Computed values

trigonal ordered TaSi0.5Ge1.5 [P3m1, #156] by PET-MAD-S 1.6 (machine-learned potential) (remark: doubtful: it relaxed to a cell whose proportions differ from the given one's by over 8%; without LO-TO splitting) → highest optical phonon frequency at Γ 350 cm⁻¹
orthorhombic ordered Hg0.8Zn0.2S0.8Te0.2 [Imm2, #44] by r2SCAN (remark: without LO-TO splitting) → highest optical phonon frequency at Γ 269 cm⁻¹
W2TaMo3 [P4mm] by PBEsol (remark: without LO-TO splitting) → highest optical phonon frequency at Γ 267 cm⁻¹
triclinic ordered LaAl0.75Ga0.25O3 [P-1, #2] by PBEsol (remark: without LO-TO splitting) → highest optical phonon frequency at Γ 741 cm⁻¹
rhombohedral Sc2InN [R-3m, #166] by PBEsol (remark: without LO-TO splitting) → highest optical phonon frequency at Γ 470 cm⁻¹
monoclinic Sc4Te3SeS3 [C2, #5] by PBEsol (remark: without LO-TO splitting) → highest optical phonon frequency at Γ 333 cm⁻¹
trigonal RbLiGeF6 [P312, #149] by r2SCAN+D3(BJ)-ATM (remark: without LO-TO splitting) → highest optical phonon frequency at Γ 612 cm⁻¹
Ti4VMo3C4 [R3m] by PBEsol (remark: without LO-TO splitting) → highest optical phonon frequency at Γ 719 cm⁻¹
trigonal NbW3VC5 [P3m1, #156] by PET-OMat-S (machine-learned potential) (remark: without LO-TO splitting) → highest optical phonon frequency at Γ 737 cm⁻¹
orthorhombic SrGaAlTeSe3 [Aem2, #39], lattice parameters set to SrInAlTeSe3 values by PBEsol (remark: without LO-TO splitting) → highest optical phonon frequency at Γ 370 cm⁻¹
Na4Zn [I4/mmm] by r2SCAN (remark: without LO-TO splitting) → highest optical phonon frequency at Γ 145 cm⁻¹
W2NbSi6 [Fmmm] by PBEsol (remark: without LO-TO splitting) → highest optical phonon frequency at Γ 417 cm⁻¹
trigonal ordered InP0.25As0.25Sb0.5 [P3m1, #156] by PBEsol (remark: without LO-TO splitting) → highest optical phonon frequency at Γ 298 cm⁻¹
B3PAsSb [P3m1], -1.5% biaxial strain in the (0001) plane by r2SCAN (remark: without LO-TO splitting) → highest optical phonon frequency at Γ 795 cm⁻¹
rhombohedral Cd5PbSSe5 [R3, #146] by PET-MAD-S 1.6 (machine-learned potential) (remark: without LO-TO splitting) → highest optical phonon frequency at Γ 236 cm⁻¹
Rb2LiAlF6 [P-3m1], -1% biaxial strain in the (11-20) plane by PBEsol (remark: without LO-TO splitting) → highest optical phonon frequency at Γ 699 cm⁻¹